Calculated properties

## 2H-MoTe2 (space group P63/mmc), Ba on Mo's site
r2SCAN+rVV10 results
nearest-neighbour distance d_NN of Ba (neighbour: Te), charge +1: 3.09 angstrom
Ba off-site displacement, q = +1: 0.11 angstrom
nearest-neighbour distance d_NN of Ba (neighbour: Te), charge -1: 3.08 angstrom
Ba off-site displacement, q = -1: 0.14 angstrom